DFT results

1. zinc-blende GaP(110) slab, 7.7 Å slab: r²SCAN (remark: doubtful: it includes the strain energy of another functional's geometry) surface energy 0.91 J/m² [expt.: surface energy 1.9 J/m² (zinc-blende, (110) face)]
2. TiTaSi₂(100) slab (space group Cmmm, No. 65), 8.9 Å slab: PET-OMat-S (machine-learned potential) surface energy 1.81 J/m²
3. Cu₂Co(100) slab (space group I4/mmm, No. 139), 3.7 Å slab: r²SCAN (remark: doubtful: it includes the strain energy of another functional's geometry) surface energy 1.99 J/m²
4. ordered Ge₀.₅Si₀.₅O₂(010) slab (space group Cmmm, No. 65), 6.1 Å slab: GGA-PBEsol surface energy 0.91 J/m²
5. rock-salt MgS(001) slab, 7.8 Å slab: DFT-LDA (remark: doubtful: it includes the strain energy of another functional's geometry) surface energy 0.60 J/m²
6. Al2GeSiO7 (space group Cm), (010) surface, 7.8 Å film: WC (remark: doubtful: it includes the strain energy of another functional's geometry) surface energy 1.64 J/m²
7. Mn₂B(101) slab (space group I4/mcm, No. 140), 8.0 Å slab: r²SCAN (remark: doubtful: it includes the strain energy of another functional's geometry) surface energy 3.77 J/m²
8. SnS₂(001) slab (space group Fd-3m, No. 227), 5.3 Å slab: GGA-PBE surface energy 0.28 J/m²
9. CoFeCaP₂(100) slab (space group I-4m2, No. 119), 5.7 Å slab: DFT-LDA (remark: doubtful) surface energy 2.05 J/m²
10. orthorhombic PdSi(001) slab, 15.2 Å slab: r²SCAN+rVV10+SOC (remark: doubtful: it includes the strain energy of another functional's geometry) surface energy 1.97 J/m²
11. ordered Ga₀.₅Al₀.₅As(100) slab (space group C2, No. 5), 8.1 Å slab: PET-OMat-S (machine-learned potential) surface energy 0.63 J/m²
12. Lu (space group P63/mmc), (0001) surface, 10.9 Å film: WC (remark: doubtful: it includes the strain energy of another functional's geometry) surface energy 1.27 J/m²